Calculations on bromine at the tellurium position (BrTe) (next to 3 Hg and 1 Zn) in Zn2Hg2S3Te (Pm) (sublattice concentration 1/4) with r²SCAN+D4 yield a substitutional energy of -0.52 eV. Calculations on a (111) film of Rh3Ir (ca. 11 Å thick, outermost iridium exchanged for platinum) with LDA yield a calculated energy gap of 0.00 eV. With HSE06, we obtain for Br substituting for Ge (site 2 of 2) in 4H-Ge (P63/mmc) (1 in 32) a calculated HOMO-LUMO energy gap ΔE_HL of 0.000 eV. Calculations on Re substituting for Sn in RhSn2 (I4/mcm) (1 in 16) with PET-MAD-S 1.6 (machine-learned potential) yield a substitutional energy of 2.68 eV.